compound & symmetry & theory & result \\
\hline
V4MnFe2 & I4/mmm & r2SCAN meta-GGA & ρ 6.76 g/cm3; energy above the lowest-energy combination of other phases 21 meV per atom; atomisation energy per atom 4.58 eV/atom; Fermi-level density of states 0.65 per eV per atom \\
Ce3EuErN5 & P21/m & r2SCAN meta-GGA & formation enthalpy -1.69 eV/atom \\
YMgFe2 & #194 & r2SCAN meta-GGA & mean atomic volume 19.3 Å³/atom \\
Cr2Zn & #67 & r2SCAN meta-GGA & formation enthalpy 0.03 eV/atom \\
SrTa3Au & #107 & r2SCAN meta-GGA & formation enthalpy 0.28 eV/atom \\
NbCr2P2 & #147 & r2SCAN meta-GGA & bulk modulus B_0 58 GPa \\
K4(SeS)(CO3) & P3m1 & an optimally tuned hybrid with spin-orbit coupling & calculated E_g 4.93 eV \\
NaMn2P2 & #164 & r2SCAN meta-GGA & ρ 3.36 g/cm3; energy above the lowest-energy combination of other phases 59 meV per atom; atomisation energy per atom 3.45 eV/atom; Fermi-level density of states 0.31 per eV per atom \\
ScCo2Be2 & #139 & DFT (PBEsol) & formation enthalpy -0.15 eV/atom \\
BaNi2Cu2Au2ZnSn2 & #166 & r2SCAN meta-GGA & ρ 9.42 g/cm3; energy above the lowest-energy combination of other phases 161 meV per atom; atomisation energy per atom 3.62 eV/atom; Fermi-level density of states 0.37 per eV per atom \\
Nb7C2 & #12 & r2SCAN meta-GGA & ρ 8.01 g/cm3; energy above the lowest-energy combination of other phases 68 meV per atom; atomisation energy per atom 7.02 eV/atom; Fermi-level density of states 0.61 per eV per atom \\
BaSrHfTiO6 & F-43m & HSEsol & calculated E_g 4.08 eV \\